Within PBE0-D3(BJ) on r²SCAN+rVV10 geometries, one H2O molecule in amorphous SiBCN with 8% H (modelled as Si28B24N54C8H10) (at one cell's lowest site, centred 1.9 Å from the nearest atom of the undisturbed glass, closest contact O to B 1.61 Å) (remark: not checked against measurements; the glass is a bond-switching model; for the intact gas, which may also react with the glass) is found to have a solution energy (from the free gas, negative if bound) of -1.20 eV. Within DFT-r2SCAN, an N dangling bond (backed by two Ga and one Al) near the interface of Si3N4 on the polar faces of Al0.25Ga0.75N (1.0 Å into the Al0.25Ga0.75N from interface 2, the N face, (000-1), of Al0.25Ga0.75N against Si3N4, total charge +1, reaction: N-H + H on an anion → bare N + H2) (remark: one path at one site in one model; the bonds that change differ from those named; the path dips below its start; a lower spin state wasn't relaxed; not checked against measurements) is found to have an energy of the initial state relative to the neutral dangling bond alone, H2 in the gas and a hole at the valence edge of Al0.25Ga0.75N of -4.59 eV. The reaction Zn* + 2 HCl(g) + 2 pyridine(g) → Zn vacancy holding 2 H + ZnCl2(py)2(g) (py = pyridine) at a top Zn atom (originally bonded to 3 O) on bare (10-10) surface of wurtzite ZnO (1.34 nm² cell) was studied in r²SCAN+rVV10 (remark: not checked against measurements), where its overall reaction energy per atom removed equals -3.31 eV. Within ωB97M(2)//PBE0-D3(BJ), the gas-phase reaction CHF3 → CF2 + HF (remark: the same calculation in ωB97M-V missed its lab check on main-group barriers) is found to have an activation enthalpy at 298 K (one step) of 300.4 kJ/mol. Within r²SCAN-D4//ωB97X-D3(BJ), the gas-phase dissociative ionization e⁻ + AlH3(NEtMe2) → AlH3⁺ + NEtMe2 + 2 e⁻ (remark: not checked against measurements) is found to have a thermochemical threshold energy at 0 K of 11.54 eV. the SF4 + Cl⁻ channel of DEA to gaseous SF4Cl was studied in B2GP-PLYP-D3(BJ)//ωB97X-D3(BJ) (remark: not checked against measurements), where its thermochemical threshold energy at 0 K equals -3.36 eV. tetragonal (P42/nmc) Hf0.5Zr0.5O2 with Bi on 18.8% of the cation sites and compensating vacancies on 4.69% of the O sites (stress-free, one quasi-random Hf13Zr13Bi6O61 cell) was studied in DFT-HSE06 (remark: the same calculation in r2SCAN+rVV10 missed its lab check; the tetragonal cell is distorted, and is tetragonal only on average), where its mean static permittivity (at fixed strain) equals 39.6, its lowest principal static permittivity (at fixed strain) equals 33.0, its middle principal static permittivity (at fixed strain) equals 38.1 and its highest principal static permittivity (at fixed strain) equals 47.7. Fe on Ge's site in diamond-cubic Ge [Fd-3m] (in the growth that favours it most, with chemical potentials relative to the elements of -0.11 eV for Fe and 0 eV for Ge) was studied in r²SCAN with HSE06 band edges (remark: an unsure finite-size correction; not checked against measurements), where its formation energy with Fermi level at valence band top (charge 0) equals 2.17 eV, its formation energy with Fermi level at valence band top (charge -1) equals 2.39 eV, its formation energy with Fermi level at valence band top (charge -2) equals 3.11 eV and its formation energy with Fermi level in mid gap equals 2.01 eV. Ir(W) Σ11 (113)/[1-10] symmetric tilt grain boundary, fcc Ir host with W at the boundary (one solute atom per 0.86 nm²) was studied in DFT-r2SCAN (remark: only its sign was checked against measurements), where its Rice-Wang change in the work of separation per solute atom (negative if embrittling) (solute at its most stable site on either fracture surface) equals 0.04 eV and its change in the work of separation per area (solute at its most stable site on either fracture surface) equals 0.01 J/m². the Rh(CH3C(O)CC(CH3)O) fragment adsorbed on the (110) surface of RhAl terminated by both aluminum and rhodium was studied in rev-vdW-DF2, where its shortest bond from adsorbate Rh to surface Al equals 2.29 Å, its shortest bond from adsorbate Rh to surface Rh equals 2.65 Å, its shortest bond from adsorbate O to surface Al equals 1.86 Å, its shortest bond from adsorbate C to surface Rh equals 2.13 Å, its longest Rh-C bond length within the adsorbate equals 2.37 Å and its Rh-H bond length within the adsorbate equals 1.90 Å. Interstitial H (H_i) in β-SiC (3C polytype, charge 0, spin 1/2, about Cs symmetry, nucleus: C with 4 Si at 1.89 Å, 5.11 Å from the atom with the most spin) was studied in DFT-HSE06 (remark: this charge is never the stable one; the cell is far too small for this state), where its principal ¹³C hyperfine value (smallest in size) equals 20.0 MHz, its principal ¹³C hyperfine value (middle in size) equals 20.0 MHz, its principal ¹³C hyperfine value (largest in size) equals 20.2 MHz and its core-polarization part of the isotropic ¹³C hyperfine coupling equals 0.61 MHz. Within transition-state theory on HSE06-D3(BJ)//r²SCAN+rVV10 with a CCSD(T) cluster correction, the etch step (*O)2Si(OH)2 + H2O(g) + NH3(g) → (*O)Si(OH)3 + *OH + NH3(g) (H2O breaking the Si-O back bond, with NH3 as the proton's relay) on geminal-silanol-terminated α-quartz SiO2(0001) (9.7 OH nm⁻²) (1.44 nm² cell) (remark: r2SCAN+rVV10 missed its lab check on barriers; the products lie above the transition state) is found to have a log10 of the rate constant of crossing the barrier in s⁻¹ (from the adsorbed state, 25 °C) of -13.5, a log10 of the rate constant of crossing the barrier in s⁻¹ (from the adsorbed state, 250 °C) of -2.9 and a log10 of the rate constant of crossing the barrier in s⁻¹ (from the adsorbed state, 600 °C) of 2.8. Within PBE0-D3(BJ)//ωB97X-D3(BJ), the gas-phase dissociative electron attachment e⁻ + S(O)H → SH + O⁻ (remark: not checked against measurements) is found to have a thermochemical threshold energy at 0 K of 2.88 eV. the gas-phase dissociative electron attachment e⁻ + PHEt → PEt⁻ + H was studied in B2GP-PLYP-D3(BJ)//ωB97X-D3(BJ) (remark: not checked against measurements), where its thermochemical threshold energy at 0 K equals 2.47 eV. Within DFT-r2SCAN, a Zn atom (neighbours O at 1.98, 1.98, 2.00 and 2.04 Å; nearest metal Zn at 2.85 Å) in a-InZnO (In:Zn = 1:1) (defect-free, quenched sample 3) (remark: not checked against measurements; a learned potential made the glass) is found to have an initial-state Zn 1s binding-energy shift (relative to its element's mean in the defect-free film) of 0.03 eV. gaseous SnH3(NCO) (name: trihydrido(isocyanato)tin) was studied in B2GP-PLYP-D3(BJ)//ωB97X-D3(BJ) (remark: not checked against measurements), where its vertical ionization energy equals 10.68 eV, its adiabatic ionization energy equals 10.20 eV, its adiabatic electron affinity equals 0.48 eV and its anion vertical detachment energy equals 2.30 eV. Sn on Mg's site in MgO [Fm-3m] (charge +2) was studied in PBEsol (partly with r²SCAN force constants) + T-matrix (remark: not checked against measurements; the defect's scattering is probably a little low; a weak resonance can come from the cell's size), where its resonant phonon-scattering frequency equals 4.6 THz. Within CCSD(T)//ωB97X-D3(BJ), IrH(CO)3 → IrH(CO)2 + CO (gas phase) (remark: not checked against measurements) is found to have a bond dissociation energy at 0 K of 1.88 eV. the ligand-dissociation step Mo(cyclo[CCHCHCHCH])* ⟶ Mo* + cyclo[CCHCHCHCH]* at the Mo(321) surface was studied in RPBE//rev-vdW-DF2, where its activation barrier from the adsorbed reactant equals 0.11 eV. Within r²SCAN+rVV10, an anatase cell of 16 TiO2 units with beryllium replacing 1 of the titanium atoms and 2 H in the interstices (lowest arrangement found, stress-free, space group P1) (remark: not checked against measurements) is found to have a shortest lattice constant of 3.771 Å, a middle lattice constant of 3.786 Å, a longest lattice constant of 9.532 Å, a volume per formula unit of 34.01 Å³ and a largest displacement from an ideal site of 1.00 Å. Within DFT (LDA), an NbOI2-type monolayer of NbOCl2 (in a form with no polar shift, on the polar form's lattice) (remark: not checked against measurements) is found to have an energy relative to the polar form of 3.20 meV per 8-atom cell. Within ωB97M-V//ωB97X-D3(BJ), gaseous CoCl(OMe2) (name: chloro(dimethyl ether)cobalt) (remark: not checked against measurements) is found to have an adiabatic electron affinity (the anion is in loosely held pieces) of 0.36 eV. The reaction [C4H9S]* + SiH3(NiPr2) → NiPr2* + [C4H9S]SiH3 (SiH3(NiPr2) = (diisopropylamino)silane) at a full inhibitor layer of butanethiol (bound by BuSH → C4H9S* + ½ H2; 6.1 per nm²), less one molecule per cell, on clean (111) facet of Cu (1.48 nm² cell) was studied in rev-vdW-DF2//r²SCAN+rVV10 (remark: not checked against measurements; a surface atom is drawn up, over an unknown barrier; from a constrained structure, not a true saddle), where its transition-state energy (relative to the separated reactants) equals 2.94 eV and its activation barrier (from the adsorbed state) equals 3.41 eV. Si-doped GaAs (F-43m, 8.1×10²⁰ cm⁻³, 3.7% of Ga sites substituted) (periodic array of neutral dopants, at the undoped r2SCAN lattice, no spin-orbit coupling) was studied in HSE06 on r²SCAN geometries (remark: not checked against measurements), where its band velocity relative to the undoped band's (corrected for the array's band folding, at the Fermi surface) equals 1, its spectral weight kept by the unfolded band (at the Fermi surface) equals 79 %, its share of the band on Si (at the Fermi surface) equals 8.7 % and its share of the band on the replaced atom before doping (at the Fermi surface) equals 2.3 %. gaseous SiHCl2Br (name: bromodichlorosilane) was studied in r²SCAN-D4//ωB97X-D3(BJ) (remark: not checked against measurements), where its adiabatic electron affinity equals 0.85 eV and its anion vertical detachment energy equals 2.74 eV. Within scalar-relativistic r²SCAN, the isolated neutral He–Ge diatomic system (lowest electronic state found, relative to the separate atoms) (remark: not checked against measurements) is found to have an interaction energy (1.3 Å apart) of 3.306 eV, an interaction energy (1.4 Å apart) of 2.195 eV, an interaction energy (1.5 Å apart) of 1.476 eV, an interaction energy (1.6 Å apart) of 1.003 eV, an interaction energy (1.8 Å apart) of 0.470 eV and an interaction energy (2 Å apart) of 0.219 eV. Within HSE06 ΔSCF on r²SCAN+rVV10 geometries, an O atom (bonded to H and C, and to Al of the surface) of intact adsorbed MeOH on a-Al2O3 (7.2 OH/nm²) (coverage 0.90 per nm²) (remark: one small patch, and a learned potential made the glass; the surface is metastable, as it has a lower form) is found to have a core-level O 1s binding energy (from the vacuum level of the adsorbate-free surface, calibrated to one measured line) of 539.92 eV and a core-level O 1s binding-energy shift (relative to the substrate's own line) of 3.93 eV. Within r²SCAN ΔSCF, Ge on Si's site next to interstitial O in diamond cubic Si [Fd-3m] (charge 0, atom: Si with 1 O at 1.61 Å, 2 Si at 2.32 Å and 1 Ge at 2.37 Å, 1.6 Å from the defect) (remark: such values missed their lab check; one k-point can split like atoms by about 0.3 eV; the frozen core may make Si's shifts 10 to 20% too large) is found to have a core-level Si 2p binding-energy shift (relative to the perfect crystal) of 0.60 eV, an initial-state part of the Si 2p shift (relative to the perfect crystal) of 0.31 eV and a final-state (screening) part of the Si 2p shift (relative to the perfect crystal) of 0.29 eV. An In atom (bonded to 5 O; 2.02 Å from the defect) at an O vacancy (charge +2; the missing O was bonded to 4 In; nearest metals In at 2.0 Å, In at 2.1 Å, In at 2.3 Å, In at 2.6 Å and In at 3.4 Å) in a-InZnO (In:Zn = 2:1) was studied in DFT-r2SCAN (remark: such values missed their lab check, which had only other elements; a learned potential made the glass), where its quadrupole coupling C_Q of ¹¹⁵In equals 245 MHz and its field-gradient asymmetry η equals 0.84. A free-standing (111) slab, 0.66 nm thick, of Rh [#225] (3 atomic layers, 300 K, current along [10-1]) was studied in RPBE on rescaled r²SCAN geometries (remark: not checked against measurements), where its ballistic conductance per width equals 17.5 G₀/nm, its ballistic conductance per cross-sectional area equals 2.03 ×10¹⁵ S/m², its ratio to the bulk's ballistic conductance per area equals 0.899 and its ratio to the bulk's conductivity (at the same constant relaxation time) equals 0.676. An O atom (bonded to 3 In; 3.94 Å from the defect) at interstitial H (charge -1; as H on metal; nearest metals In at 1.7 Å, Zn at 2.3 Å, Ga at 3.0 Å, In at 3.4 Å and In at 3.4 Å) in amorphous 2:1:1 indium-gallium-zinc oxide was studied in DFT-r2SCAN (remark: such values missed their lab check; a learned potential made the glass; usually not the lowest form at this charge), where its quadrupole coupling C_Q of ¹⁷O equals 4.33 MHz and its field-gradient asymmetry η equals 0.57. Within PBE0-D3(BJ)//ωB97X-D3(BJ), the gas-phase ligand-exchange reaction SiF4 + AlCl3 → SiClF3 + AlCl2F (remark: not checked against measurements) is found to have a reaction enthalpy at 298 K of 30.8 kJ/mol.